DFT results

| Crystal | System | Functional | Remark | Result |
|---|---|---|---|---|
| gaseous MoEt | name: ethylmolybdenum | ωB97M-V//ωB97X-D3(BJ) | not checked against measurements | IE_v 6.97 eV; IE_ad (rearranged cation structure) 6.50 eV; vertical EA 0.55 eV; adiabatic electron affinity Eea 0.58 eV; anion VDE 0.57 eV |
| gaseous SiF(NCO) | name: fluoro(isocyanato)silicon | ωB97M-V//ωB97X-D3(BJ) | not checked against measurements | IE_v 10.28 eV; adiabatic ionization energy (AIE) 9.83 eV; vertical EA 0.43 eV; adiabatic electron affinity Eea 0.68 eV; anion VDE 0.89 eV |
| gaseous Si(OEt) | name: ethoxosilicon | CCSD(T)//ωB97X-D3(BJ) | not checked against measurements | IE_v 6.61 eV; adiabatic ionization energy (AIE) 6.09 eV; vertical EA 0.30 eV; adiabatic electron affinity Eea 0.44 eV; anion VDE 0.57 eV |
| gaseous SiH2(NMe2)2 | name: bis(dimethylamino)silane | PBE0-D3(BJ)//ωB97X-D3(BJ) | not checked against measurements | IE_v 7.91 eV; adiabatic ionization energy (AIE) 7.39 eV |
| gaseous NiCl2(PH3) | name: dichloro(phosphine)nickel | r2SCAN-D4//ωB97X-D3(BJ) | not checked against measurements | IE_v 9.12 eV; adiabatic ionization energy (AIE) 8.72 eV; vertical EA 2.15 eV; adiabatic electron affinity Eea 2.44 eV; anion VDE 2.68 eV |
| gaseous ReO3(OH) | name: hydroxotrioxorhenium | PBE0-D3(BJ)//ωB97X-D3(BJ) | not checked against measurements | IE_v 11.89 eV; adiabatic ionization energy (AIE) 11.50 eV; vertical EA 0.90 eV; adiabatic electron affinity Eea 1.58 eV; anion VDE 2.52 eV |
| gaseous CrCl | name: chromium monochloride | B2GP-PLYP-D3(BJ)//ωB97X-D3(BJ) | not checked against measurements | IE_v 8.32 eV; adiabatic ionization energy (AIE) 8.25 eV; vertical EA 0.95 eV |
| gaseous SiH2(py) | name: dihydrido(pyridine)silicon | r2SCAN-D4//ωB97X-D3(BJ) | not checked against measurements | IE_v 6.87 eV; adiabatic ionization energy (AIE) 6.31 eV; vertical EA 0.42 eV; adiabatic electron affinity Eea 0.81 eV; anion VDE 1.10 eV |
| gaseous COBr2 | name: carbonyl bromide | r2SCAN-D4//ωB97X-D3(BJ) | this method's mean absolute error is over its lab check's limit | IE_v 10.54 eV |
| gaseous Sb(OH)3 | name: trihydroxoantimony | ωB97M-V//ωB97X-D3(BJ) | not checked against measurements | IE_v 10.47 eV; adiabatic ionization energy (AIE) 9.79 eV; adiabatic electron affinity Eea 0.17 eV; anion VDE 1.95 eV |
| gaseous BHMe | name: hydrido(methyl)boron | r2SCAN-D4//ωB97X-D3(BJ) | not checked against measurements | IE_v 8.17 eV; adiabatic electron affinity Eea -0.18 eV; anion VDE 0.08 eV |
| gaseous TaCl4(NEtMe) | name: tetrachloro(ethylmethylamido)tantalum | B2GP-PLYP-D3(BJ)//ωB97X-D3(BJ) | not checked against measurements | IE_v 9.71 eV; vertical EA 1.55 eV; adiabatic electron affinity Eea 1.84 eV; anion VDE 2.19 eV |